DFT results

| crystal | symmetry | functional | result |
|---|---|---|---|
| Ba2CaV2Si4O14 | P1 | r²SCAN+U | electron effective mass 11.00 m_e |
| trigonal Pb2NaRb3F9 | P-3m1, No. 164 | DFT (r2SCAN) | permittivity at 633 nm (ε1) 1.3; permittivity at 633 nm (ε2) 0.57 |